Calculated properties

According to MACE-MPA-0 (machine-learned potential), tetragonal PbSnNb2O6 in #123 ((100) plane strained biaxially by +2.4%) has a cell volume per atom of 14.3 Å³/atom.